crystal  symmetry  system  method  remark  result  measured
Sr2ZrNbO6  P4/mmm  -  DFT (PBE)  -  density of states within about 0.2 eV of the Fermi level 0.215 states/eV per atom  -
TiNbO4  Cmmm  -  DFT (PBE)  -  density of states within about 0.2 eV of the Fermi level 0.567 states/eV per atom  -
VFeN2  P-4m2  -  DFT (PBE)  -  density of states within about 0.2 eV of the Fermi level 0.740 states/eV per atom; mean Fermi velocity 2.233 10⁵ m/s; spin polarisation near the Fermi level 1.12 %; largest spin moment on one atom 0.375 μB  -
rhodium(IV) oxide  -  two-dimensional structure  DFT (PBE)  -  density of states within about 0.2 eV of the Fermi level 0.990 states/eV per atom  -
CoMn  R-3m  -  DFT (PBEsol)  doubtful  density of states within about 0.2 eV of the Fermi level 1.675 states/eV per atom; mean Fermi velocity 3.140 10⁵ m/s  -
V3S2  R32  on the lattice of Ni3S2  WC  -  density of states within about 0.2 eV of the Fermi level 1.039 states/eV per atom  -
Ni2AlGe  Fm-3m  -  PW91  -  density of states within about 0.2 eV of the Fermi level 0.342 states/eV per atom; mean Fermi velocity 7.146 10⁵ m/s  -
CaIn2Si2  P4mm  +3% biaxial strain in the (001) plane  revTPSS  -  density of states within about 0.2 eV of the Fermi level 0.208 states/eV per atom  -
face-centered cubic lanthanum metal  -  -  DFT (PBEsol)  -  density of states within about 0.2 eV of the Fermi level 1.805 states/eV per atom; shear modulus (Hill average) 18.60 GPa; Young's modulus (Hill average) 45.60 GPa; elastic constant C11 44.41 GPa; elastic constant C12 19.39 GPa; elastic constant C44 24.27 GPa  C11 34.5 GPa (fcc, single crystal, 298 K, metastable fcc phase), C12 20.4 GPa (fcc, single crystal, 298 K, metastable fcc phase), C44 18 GPa (fcc, single crystal, 298 K, metastable fcc phase); La (dhcp, P63/mmc): Young's modulus 38 GPa; La (α, dhcp, P63/mmc): shear modulus 14.3 GPa
NiPdSi2  P21/m  on the lattice of PtPdSi2  DFT (PBE)  -  density of states within about 0.2 eV of the Fermi level 0.342 states/eV per atom  -
Ti4NbN5  Immm  -  r2SCAN+rVV10  -  density of states within about 0.2 eV of the Fermi level 0.416 states/eV per atom  -
CaCu5  P6/mmm  on the lattice of CaZn5  WC  -  density of states within about 0.2 eV of the Fermi level 0.432 states/eV per atom  -
ReMoS2Te2  P3m1  +1.6% biaxial strain in the (0001) plane  DFT (PBEsol)  -  density of states within about 0.2 eV of the Fermi level 0.477 states/eV per atom  -
CoPtGeSi  Pmn21  -  TPSS  -  density of states within about 0.2 eV of the Fermi level 0.198 states/eV per atom  -
hexagonal tantalum diboride  -  +2.25% shear strain between [11-20] and [1-100]  DFT (PBEsol)  -  density of states within about 0.2 eV of the Fermi level 0.340 states/eV per atom; mean Fermi velocity 8.556 10⁵ m/s  -
IrCu  P4/mmm  -  DFT (PBEsol)  -  density of states within about 0.2 eV of the Fermi level 1.486 states/eV per atom; mean Fermi velocity 3.513 10⁵ m/s; shear modulus (Hill average) 82.15 GPa; Young's modulus (Hill average) 223.0 GPa; elastic constant C11 406.0 GPa; elastic constant C12 207.3 GPa  -
CoNiGeSi  Pmn21  +2.4% uniaxial strain along [010]  DFT-LDA  -  density of states within about 0.2 eV of the Fermi level 0.370 states/eV per atom; energy relative to the unstrained cell 2.298 meV/atom; uniaxial stress, positive in tension 2.648 GPa  -
Cu4As2Se  P-6m2  -  rVV10  -  density of states within about 0.2 eV of the Fermi level 0.594 states/eV per atom  -
PbBi2RuO6  Pmm2  -  TPSS  -  density of states within about 0.2 eV of the Fermi level 0.203 states/eV per atom  -
cubic Laves phase ScCo2  -  -  revPBE  -  density of states within about 0.2 eV of the Fermi level 1.079 states/eV per atom; spin polarisation near the Fermi level -53.61 %; largest spin moment on one atom 1.178 μB  -
Ag2CoSn  P4/nmm  +1.2% shear strain between [001] and [110]  WC  -  density of states within about 0.2 eV of the Fermi level 0.461 states/eV per atom  -
antimony tritelluride  Immm  -  DFT (PBE)  -  density of states within about 0.2 eV of the Fermi level 0.652 states/eV per atom  -
rutile VO2  P42/mnm  -  optB88-vdW+U  -  density of states within about 0.2 eV of the Fermi level 0.610 states/eV per atom; spin polarisation near the Fermi level 100 %; largest spin moment on one atom 1.165 μB  -
ordered PtGe0.5Si0.5  P21/m  +1% biaxial strain in the (001) plane  AM05  -  density of states within about 0.2 eV of the Fermi level 0.249 states/eV per atom; energy relative to the unstrained cell 2.380 meV/atom; mean in-plane stress, positive in tension 2.383 GPa  -